| formula | space group | system | method | remark | result |
|---|---|---|---|---|---|
| rhombohedral Sr₂NI(101̄4)/low-BaSi₂O₅(100) interface | - | - | r²SCAN+rVV10 | - | work of separation 0.599 J/m²; shortest distance across 2.62 Å; interface dipole 1.59 eV |
| PtW deposited on a-HfO₂ | - | - | r²SCAN with HSE06 band edges | a learned potential made the glass; doubtful | hole barrier 3.53 eV |
| junction between GaN and Al₀.₁₈₇₅Ga₀.₈₁₂₅N, coherently strained to (0001)-oriented GaN | - | - | HSE06 with spin–orbit coupling | this method failed a lab check: barrier for holes | hole barrier from the first layer into the second 0.148 eV |
| CaTi₃N₄ | #166 | - | r²SCAN | - | bulk modulus 238 GPa |
| Pm-3m BaZrO3(100) on P213 ZrOS(100), fit 2 | - | - | r²SCAN+rVV10 with HSE06 band edges | - | valence offset (film less substrate) -1.50 eV; conduction offset (film less substrate) -0.308 eV |
| TiAl(101)–HfO₂(101) (tetragonal zirconia type) interface | - | - | r²SCAN+rVV10 | - | spacing 1.17 Å |
| Im-3m Cr(110) on F-43m CdS(110) | - | - | r²SCAN+rVV10 | - | shortest distance across 2.38 Å; interface dipole 0.530 eV |
| Zn2Cr7Se3S6 | P-31m | (10-10) surface | r²SCAN | - | work function 4.47 eV |
| P21/m MoTe2(001) on Fm-3m Li2Te(110), fit 2 | - | - | r²SCAN+rVV10 | this method failed a lab check: work of separation | work of separation 0.267 J/m² |
| MoTe₂/PdS₂ vdW heterojunction | - | - | r²SCAN+rVV10 | - | binding energy 16.8 meV/Å²; spacing 3.46 Å; interface dipole -0.0488 eV |
| monoclinic ZrS₃(001)/C-type Lu₂O₃(110) | - | - | r²SCAN+rVV10 with HSE06 band edges | - | valence offset (film less substrate) -0.559 eV; conduction offset (film less substrate) -4.31 eV |
| Pt(001) on Zr-ended CaZrO3(010) (orthorhombic perovskite structure) | - | - | r²SCAN+rVV10 with HSE06 band edges | - | electron barrier 3.00 eV |